First-principles data

Task: estimate the r²SCAN+rVV10 result for RuO4 adsorbed on a full inhibitor layer of 2,2,6,6-tetramethyl-3,5-heptanedione (enol) (bound by Hthd + OH* → C11H19O2* + H2O; 1.4 per nm²), less one molecule per cell, on a-SiO₂ slab with 4.1 surface OH per nm² (slab cell with a surface area of 1.45 nm²) (remark: not checked against measurements; one patch of a glass that a learned potential made; the slab has a lower form).
Answer: molecular adsorption energy (negative if bound) -0.61 eV

Task: estimate the rev-vdW-DF2//r²SCAN+rVV10 result for bis(cyclopentadienyl)dimethylhafnium adsorbed on a full inhibitor layer of acetic acid (bound by AcOH + NH2* → C2H3O2* + NH3; 4.3 per nm²) on amorphous Si₃N₄ with 4.3×10¹⁴ cm⁻² NH₂ and 4.3×10¹⁴ cm⁻² NH (slab cell with a surface area of 1.16 nm²) (remark: not checked against measurements; one patch of a glass that a learned potential made; the slab has a lower form).
Answer: molecular adsorption energy (negative if bound) -0.75 eV

Q: What does rev-vdW-DF2//r²SCAN+rVV10 give for pentakis(dimethylamido)tantalum adsorbed on a full inhibitor layer of acetic acid (bound by AcOH → C2H3O2* + ½ H2; 7.6 per nm²), less one molecule per cell, on bare ruthenium(0001) (slab cell with a surface area of 1.57 nm²) (remark: not checked against measurements)?
A: The molecular adsorption energy (negative if bound) is -0.52 eV.

Task: estimate the optB88-vdW//r²SCAN+rVV10 result for tetrakis(dimethylamido)hafnium adsorbed on a full inhibitor layer of ethanol (bound by EtOH → C2H5O* + ½ H2; 6.7 per nm²) on bare W(110) (1.48 nm² cell) (remark: not checked against measurements).
Answer: molecular adsorption energy (negative if bound) -0.92 eV

Task: estimate the HSE06-D3(BJ)//r²SCAN+rVV10 result for dichlorobis(cyclopentadienyl)hafnium adsorbed on a full inhibitor layer of butanethiol (bound by BuSH + OH* → C4H9S* + H2O; 3.3 per nm²), less one molecule per cell, on a-HfO₂ slab with 6.7 surface OH per nm² (slab cell with a surface area of 1.19 nm²) (remark: not checked against measurements; one patch of a glass that a learned potential made).
Answer: molecular adsorption energy (negative if bound) -0.93 eV